Simulation summary

wurtzite SiGe (P63mc), (11-20) surface, 5.9 Å film, hydrogen-capped
functional: r²SCAN
nucleus-to-nucleus film thickness excluding hydrogen atoms: 3.850 Å
minimum pair distance r_min (H atoms omitted): 2.383 Å